First-principles data

When AlCoB [P6̄2m, hexagonal] is calculated with PET-MAD, harmonic, on a structure that the potential relaxed and DFT didn't, the lowest Γ-point optical phonon frequency from a machine-learned potential (negative if imaginary) is 225 cm⁻¹, the highest zone-centre mode wavenumber from an ML force field neglecting LO/TO splitting is 592 cm⁻¹, the lowest cell-doubling zone-boundary phonon frequency (MLIP, imaginary modes shown as negative) is 123 cm⁻¹, the MLIP minimum phonon frequency ω_min (negative if imaginary, otherwise 0) is 0 cm⁻¹, the highest phonon frequency from a machine-learned interatomic potential is 643 cm⁻¹ and the first moment of the normalised phonon DOS from a machine-learned potential is 368 cm⁻¹. We ran r²SCAN+rVV10 on MnTeCl₆ [Pnn2, orthorhombic] and found that its volume is 24.9 A^3/atom.